Calculated properties

Within HSE06, the Cs₂AgCl(001) surface (Cmcm) (thickness t = 14.6 Å) is found to have an electron affinity of 1.7 eV.
Within PBEsol, In_Pt (next to 6 Se) in a sheet of Pt₂SSe₃ (1 of 12 replaced) is found to have a computed widest gap near the Fermi level of 1.179 eV and a computed gap between filled and empty levels of 0.000 eV.